Crystal & System & Theory & Remark & Result \\
\hline
SiI_ads → I_ads + Si_ads on Si-precovered Mo(110), with 16.9 × 10^14 Si atoms/cm² already on the surface & periodic surface cell of 1.12 square nanometres & harmonic transition-state theory on optB88-vdW//rev-vdW-DF2 & the same calculation in rev-vdW-DF2 missed its lab check on clean surfaces' barriers; the surface itself rearranges; the barrier may be too high, as the path starts above the reactants' lowest state; the saddle has no imaginary mode on a rigid slab & log10 k_fwd (s⁻¹) at 200 °C 8.2; log10 k_fwd (s⁻¹) at 300 °C 9.1; log10 k_fwd (s⁻¹) at 400 °C 9.7 \\
reaction Ti(CH3NCH2)(N(CH3)2)Cl2* → Ti(N(CH3)2)Cl2* + CH3NCH2* on N/Ti-terminated TiN(100) & - & harmonic transition-state theory on RPBE//rev-vdW-DF2 & - & log10 k_fwd (s⁻¹) at 200 °C 1.5; log10 k_fwd (s⁻¹) at 300 °C 3.6; log10 k_fwd (s⁻¹) at 400 °C 5.2; log₁₀(k_−1/s⁻¹), reverse step, per site with θ = 1 for each reacting adsorbate, T = 300 °C 9.7 \\
the reaction Al(dmap)Cl2* → AlCl2* + dmap* on Al-terminated θ-CuAl2(001) & dmap: 1-dimethylamino-2-propoxide & harmonic transition-state theory on RPBE//rev-vdW-DF2 & - & log10 k_fwd (s⁻¹) at 200 °C -0.9; log10 k_fwd (s⁻¹) at 300 °C 1.7; log10 k_fwd (s⁻¹) at 400 °C 3.5; log₁₀(k_−1/s⁻¹), reverse step, per site with θ = 1 for each reacting adsorbate, T = 300 °C 3.2; log₁₀ of the surface reaction probability per collision from the gas phase at 300 °C -12.7 \\
the reaction SiCl2CH3* → CH3* + SiCl2* on Co(0001) & - & harmonic transition-state theory on optB88-vdW//rev-vdW-DF2 & the same calculation in rev-vdW-DF2 missed its lab check on barriers & log10 k_fwd (s⁻¹) at 200 °C 3.3; log10 k_fwd (s⁻¹) at 300 °C 4.8; log10 k_fwd (s⁻¹) at 400 °C 5.9; log₁₀(k_−1/s⁻¹), reverse step, per site with θ = 1 for each reacting adsorbate, T = 300 °C 7.0 \\